First-principles data

YScPd14 [P4/mmm, #123] | r2SCAN | g(EF) 0.82 per eV per atom
Ag2ZnF8 [P2_1/c, #14] | r2SCAN shifted to the HSE06 gap | refractive index nb at 589 nm 1.59 | refractive index n at 33° from [100] (λ = 589 nm) 2.08 | refractive index at 52° from [001] at a wavelength of 589 nm 2.14
TiCrGe [I4/mmm, #139] | r2SCAN | partial DOS of Ti 3d states at EF per eV and Ti atom 0.76 | partial DOS of Cr 3d states at EF per eV and Cr atom 0.50 | partial DOS of Ge 4s states at EF per eV and Ge atom 0.018 | partial DOS of Ge 4p states at EF per eV and Ge atom 0.099
Cu2Zn5 [C2/c] | r2SCAN | reflectance dip wavelength 620 nm | dip reflectance 43 %
C16H14N2O3S2 [P-1] | r2SCAN+rVV10 | electron effective mass 20.00 m_e
Y2Ti2O7 [Cmc2_1, #36] | r2SCAN | mean atoms-in-molecules (AIM) charge on Y 2.29 e | mean atoms-in-molecules (AIM) charge on Ti 2.29 e | mean atoms-in-molecules (AIM) charge on O -1.31 e
Na2BaPbBr6 [R3, #146] | r2SCAN+rVV10 | mean atoms-in-molecules (AIM) charge on Na 0.87 e | mean atoms-in-molecules (AIM) charge on Ba 1.58 e | mean atoms-in-molecules (AIM) charge on Pb 1.23 e | mean atoms-in-molecules (AIM) charge on Br -0.76 e
CsGd(SeO4)2 [P-3, #147] | r2SCAN | Gd atomic magnetic moment μ(Gd) 6.86 μB
CaLa2Rh [R-3m, #166] | r2SCAN | mean atoms-in-molecules (AIM) charge on Ca 0.05 e | mean atoms-in-molecules (AIM) charge on La 0.86 e | mean atoms-in-molecules (AIM) charge on Rh -1.77 e
YbNi4Ga [Cmmm, #65] | r2SCAN | mean atomic volume 13.7 A^3/atom
Ag2Au3Al [Cmmm, #65] | r2SCAN | avg. Bader vol. (Ag) 16.1 Å3 | avg. Bader vol. (Au) 21.1 Å3 | avg. Bader vol. (Al) 6.6 Å3
Sr3Pd2Ag2Ge4 [Immm, #71] | r2SCAN | abs. cross section per particle volume (small sphere in water, 400–700 nm) 27 μm²/μm³ | abs. cross section per particle volume (small sphere in water, 700–1350 nm) 11 μm²/μm³